Calculated properties

[HSE06-D3(BJ)//r2SCAN+rVV10] Si(100)-(2×1), with one H on each dimer atom, etch step H2O2(g) → H2O (near the surface, with no covalent bond to it) + O (on the site's own Si and its neighbour Si), with the surface's Si-Si (the named bond) parted (the first reaction of H2O2 near the Si-Si dimer bond of (*Si)2(*SiH)Si(OH)), 1.18 nm² cell (remark: not checked against measurements): reactant adsorption energy before reaction (negative means binding) = -0.37 eV, energy of the product relative to the separated reactants = -5.61 eV